Simulation summary

CsMg4P3 (P4/mmm, No. 123), on the lattice of CsMg4As3 by DFT (PBEsol) → softest optical mode frequency at q = 0 (negative if unstable) 24.63 cm-1, direction-averaged optical dielectric constant 6.678, directionally averaged long-wavelength refractive index 2.584
WMoSiGe3 (Amm2) by PBEsol+DMFT → largest long-lived d-shell local moment in the paramagnetic state 0.056 μ_B, largest unscreened (instantaneous) d-shell local moment 1.697 μ_B, ratio of the quasiparticle effective mass to the band mass 1.036